DFT results

gas-phase ion-pair formation e⁻ + AlEtCl2 → AlCl2⁻ + C2H5⁺ + e⁻ by PBE0-D3(BJ)//ωB97X-D3(BJ) (remark: not checked against measurements) → E_th (thermochemical, 0 K) 9.11 eV
wurtzite gallium nitride (P6₃mc), F atom occupying a N lattice site paired with the Ga vacancy (F(N)–V(Ga)), charge +2, spin 3/2, about Cs symmetry, nucleus: Ga with 4 N at 1.93 to 1.94 Å, 1.93 Å from the atom with the most spin, mean of 2 alike, the lower in isotropic coupling's size of 2 such by HSE06 hybrid DFT (remark: a state with opposed spins is lower; the ground state is unsure) → ⁶⁹Ga nuclear quadrupole coupling eQV_zz/h 11.7 MHz, asymmetry parameter η 0.35, net spin within the atom's Voronoi cell -0.004 electrons, s-projected spin magnetization within the atom's PAW sphere -0.006 electrons, PAW-sphere p spin population of the atom -0.011 electrons, N_d↑ − N_d↓ in the atom's PAW sphere 0.010 electrons
In-Ga-Zn oxide (amorphous, 5:1:3 metal atomic ratio), O atom (bonded to 4 In at 2.10 to 2.23 Å), quenched sample no. 1, free of defects by HSE06 on r²SCAN geometries (remark: such values missed their lab check; a learned potential made the glass) → ¹⁷O quadrupolar coupling constant C_Q 2.56 MHz
tetragonal Sr₅Sn₃ (I4/mcm), crystal structure from r2SCAN by r²SCAN+SOC + Boltzmann transport with a constant mean free path (remark: not checked against measurements; the structure isn't fully relaxed; its Fermi surface is small, so slight doping could change this greatly) → transverse orbital magnetoresistance ratio averaged over three axes for field times mean free path of 100 T nm 3.3 %, transverse orbital magnetoresistance ratio averaged over three axes for field times mean free path of 1000 T nm 130 %, longitudinal orbital MR (three-axis average, field × mean free path = 100 T nm) 0.43 %, longitudinal orbital MR (three-axis average, field × mean free path = 1000 T nm) 5.0 %
borophosphosilicate glass (BPSG) with 3 B and 2 P atoms per 14 Si atoms (Si₂₈B₆P₄O₇₅ cell), reaction B-O + NH3 → B-NH2 + H-O of one molecule with one B-O bond, at one 1.37 Å bond picked as typical, with the attacked B bonded to 3 O, and the leaving O to 1 B and 1 Si at an angle of 138° to the bond, before the molecule comes by r²SCAN+rVV10 (remark: the glass is a bond-switching model) → partial charge of the attacked boron from Bader analysis 2.44 e, AIM charge on the departing oxygen atom -1.64 e
pair of neutral Cl and Cs atoms in vacuum, lowest-energy state found, separate α and β spatial orbitals by scalar-relativistic r²SCAN (remark: spin-contaminated, so the true ground state's may differ) → excess of α over β electrons at an interatomic distance of 0.3 Å 2
gas-phase dissociative ionization e⁻ + Si(OtBu) → Si⁺ + OtBu + 2 e⁻ by r²SCAN-D4//ωB97X-D3(BJ) (remark: not checked against measurements) → E_th (thermochemical, 0 K) 12.75 eV
elementary step CH₂CCH* → CHCCH* + H* on Si-terminated MoSi₂(101̄1) (hexagonal phase) by optB88-vdW//rev-vdW-DF2 (remark: not checked against measurements) → surface reaction energy ΔE, each adsorbate in its own cell 0.01 eV
amorphous Si4O5N2, one CO molecule, at one cell's bottleneck, in a ring of 7 Si, 3 N and 4 O atoms, centred 2.12 Å from the nearest atom of the undisturbed glass, closest contact C to O 2.42 Å by r²SCAN on r²SCAN+rVV10 geometries (remark: not checked against measurements; a learned potential made the glass; for the intact gas, which may also react with the glass) → E_a for permeation (highest transition state on the easiest route through the glass vs. the free gas) 2.31 eV, diffusion activation energy E_D (maximum along the most favourable pathway through the glass, measured from the most stable site) 2.19 eV
non-crystalline InGaZnO₄, O atom (neighbours Ga at 1.96 Å (which has 6 O), In at 2.10 Å (6 O), In at 2.14 Å (5 O); 2.59 Å from the defect) at interstitial H (charge -1; as H on metal; nearest metals In at 1.8 Å, In at 1.8 Å, Ga at 2.7 Å, Ga at 3.1 Å and In at 3.2 Å) by LAK ΔSCF on r²SCAN geometries (remark: not checked against measurements; a learned potential made the glass; usually not the lowest form at this charge; without the cell's charged background, about 0.2 eV higher per unit of positive charge) → O 1s core-level shift (CLS) from the mean O binding energy in the pristine film -1.00 eV
isolated Ir adatom on free-standing graphene containing a Stone-Wales defect, at its final position after adsorption by r²SCAN+rVV10 (remark: the atom heals the defect) → Ir Bader charge 0.58 e, Ir magnetic moment (Hirshfeld) 0.31 μB, total magnetisation 1 μB, nearest-neighbor Ir–C distance 1.91 Å
orthorhombic Pd₃Bi (Pmma), r2SCAN-relaxed structure, c < b < a by r2SCAN meta-GGA → ρ₀λ product along a (constant mean free path approximation) 20.8 ×10⁻¹⁶ Ω m², ρλ along the b axis at constant λ 25.7 ×10⁻¹⁶ Ω m², ρ₀λ product along c (constant mean free path approximation) 14.3 ×10⁻¹⁶ Ω m², ρ_0λ from the directionally averaged conductivity in the constant-mean-free-path approximation 19.1 ×10⁻¹⁶ Ω m²
orthorhombic yttrium tritelluride (YTe₃) (Cmcm), r2SCAN cell and atomic positions, with b > c > a by PBEsol + Boltzmann transport with a constant relaxation time (remark: the same calculation in r2SCAN missed its lab check on Hall coefficients for a constant mean free path; without dispersion, so weakly bound layers or chains may lie too far apart; so anisotropic that a polycrystal's value can lie far from the mean; numerically unsure, as it hardly conducts in one direction) → low-field Hall coefficient R_0 for H ∥ a at T = 295 K -0.584 ×10⁻¹⁰ m³/C, ordinary low-field Hall coefficient R_H for B ∥ b at 295 K (negative for electrons) 0.411 ×10⁻¹⁰ m³/C, ordinary weak-field Hall coefficient at 295 K with the field along the c axis (negative for electron-like carriers) -7.63 ×10⁻¹⁰ m³/C, 295 K ordinary Hall coeff. (low field, avg. over directions, − for electrons, + for holes) -2.60 ×10⁻¹⁰ m³/C
In-Ga-Zn oxide (amorphous, 5:1:6 metal atomic ratio), O atom (bonded to 1 In, 1 Ga and 2 Zn; 3.38 Å from the defect) at an O vacancy (charge +2; the missing O was bonded to 2 In and 2 Zn; nearest metals Zn at 2.3 Å, In at 2.4 Å, Zn at 2.5 Å, In at 2.6 Å and Zn at 3.0 Å) by r2SCAN meta-GGA (remark: not checked against measurements; a learned potential made the glass; without the cell's charged background, about 0.2 eV higher per unit of positive charge; with the core hole its sign may differ) → O 1s XPS binding energy shift (initial-state approximation) referenced to the mean of all O sites in the defect-free film 0.12 eV, initial-state ΔBE(O 1s) vs. the same atom without the defect 0.10 eV
clean (110) surface of tungsten, reaction [C6H13S]* + Mo(CO)6 → [C6H13S]Mo(CO)5* + CO at a full inhibitor layer of hexanethiol (bound by HexSH → C6H13S* + ½ H2; 6.1 per nm²), less one molecule per cell,, supercell area 1.48 nm², p_gas = 10 Pa by transition-state theory on r²SCAN+rVV10 (remark: not checked against measurements; a lower path may exist; from a constrained structure, not a true saddle; other bonds change too; the reference layer relaxed to a lower form; the top may be a constrained point on the way into the layer; with estimated vibrations) → log10 of the site-normalized net reaction rate in s⁻¹ at 150 °C, with competing channels neglected -33.3, log10 of the site-normalized net reaction rate in s⁻¹ at 250 °C, with competing channels neglected -27.0, log10 of the site-normalized net reaction rate in s⁻¹ at 350 °C, with competing channels neglected -22.7
gas-phase reaction InMe2(OiPr) → InMe(OiPr) + Me by PBE0-D3(BJ) (remark: not checked against measurements) → bond dissociation enthalpy (BDE) at 298 K 248.6 kJ mol⁻¹, ΔS(298 K, 1 bar) for the reaction 144 J/(mol K)
gas-phase protolysis Ru(C2H5)Cp(CO)2 + N2H4 → Ru(NH2NH)Cp(CO)2 + C2H6 by PBE0-D3(BJ)//ωB97X-D3(BJ) (remark: the same calculation in ωB97M-V missed its lab check on transition metals' reaction enthalpies) → molar reaction enthalpy Δ_rH at T = 298 K 6.8 kJ mol⁻¹
Si(001)-supported HfO₂/SiO₂ containing Al dopants, O atom (bonded to 1 Si at 1.59 Å and 1 Hf at 1.95 Å with an angle of 122°; 1.0 Å into the amorphous HfO2 from the SiO2/HfO2 interface nearest the channel's lower face) in a stack by PBEsol ΔSCF on HSE06 geometries (remark: atoms' shifts narrowly missed their lab check; one small model of the interface; a final state kept from drawing electrons into an empty level; includes this model's interface dipole) → O 1s BE shift (vs. mean line inside the a-SiO₂ on top of the channel) -0.63 eV, ΔE_init(O 1s) relative to the mean binding energy inside the a-SiO₂ on the channel's upper face 0.08 eV, final-state contribution to the O 1s core-level shift relative to the mean line inside the amorphous SiO₂ on the upper face of the channel -0.71 eV
beta-Si3N4 (P63/m), vacancy of Si, in its lowest form at each charge by HSE06 hybrid DFT (remark: not checked against measurements) → acceptor ionization energy (0/-) 1.20 eV, dε(0/-1)/dP, referenced to the VBM 1 meV/GPa, rate of change with pressure of E_C − E_T for the (0/-1) level 13 meV/GPa
LaAuAl3 (I4mm), r2SCAN structure by PBEsol + Boltzmann transport with a constant mean free path (remark: not checked against measurements) → transverse orbital magnetoresistance ratio averaged over three axes for field times mean free path of 100 T nm 0.67 %, transverse orbital magnetoresistance ratio averaged over three axes for field times mean free path of 1000 T nm 23 %, longitudinal orbital MR (three-axis average, field × mean free path = 100 T nm) 0.23 %, longitudinal orbital MR (three-axis average, field × mean free path = 1000 T nm) 7.3 %
gas-phase dissociative ionization e⁻ + SiMe(OSiH3) → SiMe + SiH3O⁺ (rearranged) + 2 e⁻ by PBE0-D3(BJ)//ωB97X-D3(BJ) (remark: not checked against measurements) → E_th (thermochemical, 0 K) 11.45 eV
a-Ga-Zn-O (cation ratio Ga:Zn = 2:1), Zn atom (neighbours O at 1.89, 1.92, 2.13 and 2.14 Å; H at 1.93 Å; nearest metal Ga at 2.88 Å; 1.93 Å from the defect) at interstitial H (charge 0; as H on metal; nearest metals Zn at 1.8 Å, Zn at 1.9 Å, Zn at 2.8 Å, Zn at 3.1 Å and Ga at 3.3 Å) by HSE06 on r²SCAN geometries (remark: a learned potential made the glass; the isotropic part lacks core polarization; this form is never the stable one in HSE06) → zinc-67 isotropic hyperfine constant -42.5 MHz, ⁶⁷Zn hyperfine principal value (smallest in magnitude) -36.3 MHz, intermediate-magnitude principal component of the zinc-67 hyperfine interaction -41.6 MHz, ⁶⁷Zn hyperfine tensor eigenvalue of greatest magnitude -49.7 MHz
cubic copper (Cu) (Fm3̄m), free-standing (100) slab, 1.79 nm thick,, 10-monolayer film, J ∥ [001], 300 K by RPBE on rescaled r²SCAN geometries (remark: not checked against measurements) → ballistic conductance per unit width at E − E_F = -0.2 eV 22.6 G₀/nm, ballistic conductance per unit width at E − E_F = -0.1 eV 23.2 G₀/nm, ballistic conductance per unit width at E − E_F = +0.1 eV 24.7 G₀/nm, ballistic conductance per unit width at E − E_F = +0.2 eV 24.8 G₀/nm
amorphous In-Ga-Zn oxide (In:Ga:Zn = 1:1:4), O atom (bonded to 1 In and 2 Zn; to 1 In and 3 Zn without the defect; 1.64 Å from the defect) at interstitial H (charge +1; as a hydroxyl; nearest metals Zn at 2.4 Å, Zn at 2.4 Å, Zn at 2.5 Å, Zn at 2.7 Å and Zn at 2.8 Å) by HSE06 on r²SCAN geometries (remark: such values missed their lab check; a learned potential made the glass; the sign means little, as η is near 1) → ¹⁷O quadrupolar coupling constant C_Q 4.23 MHz
β-gallium oxide (C2/m), C interstitial (Cᵢ), spin-polarized, total moment 1 μB at charge state -1 and 0 μB at charge state -2 by r²SCAN + one-dimensional multiphonon theory with HSE06 coupling (remark: the host also self-traps holes; from an extrapolated curve; other routes probably dominate; such values missed their lab check badly, and real capture can be far faster) → direct non-radiative multiphonon capture cross-section for holes at 300 K, defect initially in charge state -2 2.3e-21 cm²
SiGe (F-43m) with B on 1.56% of the Ge sites (3.7×10²⁰ cm⁻³), ordered alloy, periodic array of neutral dopants, at the undoped r2SCAN lattice, site symmetry -43m by r2SCAN meta-GGA (remark: not checked against measurements) → mean radius R_1 of the first coordination shell of B 2.096 Å, distance of B from the ideal lattice position 0.00 Å, ⟨d_NN⟩ of the replaced atom in the pure host 2.402 Å
an intermediate of the gas-phase ligand exchange CuI + Al(CH3)3 → Cu(CH3) + Al(CH3)2I, singlet, with both the old and the new bonds by ωB97X-D3(BJ) → Cu-I internuclear distance for the bond broken in going from reactants to products 2.44 Å, Cu–I Mayer BO (bond cleaved in the reaction) 0.78, Al-C internuclear distance for the bond broken in going from reactants to products 2.24 Å, Al–C Mayer BO (bond cleaved in the reaction) 0.49, Cu–C separation for the bond created by the reaction 2.01 Å, Mayer bond order of the new Cu–C bond made by the reaction 0.67
breaking of the silicon–silicon bond in Si(SiH₃)(SnH₃)(OH)-SiH₃ (a molecular model of SiGeSn) by reaction with liquid water, extra explicit H2O: 3, medium: pure water, mechanism: direct with no adduct by ωB97M-V/SMD//B3LYP-D4 (remark: this method missed its lab check) → Gibbs free energy of the reactant complex relative to the separated reactants at 25 °C 13.9 kJ mol⁻¹, ΔG‡ relative to separated reactants at 25 °C (TS1: Si–O forming, Si–Si breaking, H transfer) 115.9 kJ mol⁻¹, ΔG(separated reactants → intermediate) at 25 °C, with the bond cleaved and a new substituent on the central atom 97.1 kJ mol⁻¹, free energy of the second transition state (2 hydrogen transfers) with respect to the isolated reactants at 25 °C 112.5 kJ mol⁻¹, relative Gibbs energy of the post-reaction complex (25 °C, separated reactants as zero) -75.0 kJ mol⁻¹
sulfur incorporated substitutionally at one lattice site 4.0 Å into ferromagnetic cobalt from its (0001) surface by r²SCAN+rVV10 on rescaled rev-vdW-DF2 geometries (remark: the same calculation in rev-vdW-DF2 missed its lab check on pure metals) → E_sub (S vs. H₂S(g) − H₂(g), Co vs. FM solid Co) 0.70 eV
the gas-phase reaction TiCp(NMe2)3 + SiH4 → TiCpH(NMe2)2 + SiH3(NMe2) by ωB97M-V//PBE0-D3(BJ) (remark: not checked against measurements) → ΔH(298 K) of reaction 25.3 kJ mol⁻¹, reaction free energy at 298 K and 1 bar 15 kJ mol⁻¹, reaction free energy at 500 K and 1 bar 6 kJ mol⁻¹, reaction free energy at 700 K and 1 bar -2 kJ mol⁻¹
MgO (Fm-3m), In on Mg's site by r2SCAN meta-GGA → In–O nearest-neighbour bond length for charge +1 2.15 Å, magnitude of the In displacement from its lattice site for defect charge +1 0.00 Å
gaseous GeClI3, name: chlorotriiodogermane by r²SCAN-D4//ωB97X-D3(BJ) (remark: not checked against measurements) → adiabatic ionisation potential (AIP) 9.15 eV, electron affinity E(optimized neutral) − E(optimized anion) 2.76 eV